Simulation summary

1. LiYAuIn in F-43m, cubic: DFT (LDA) calculated Eg (direct) 1.127 eV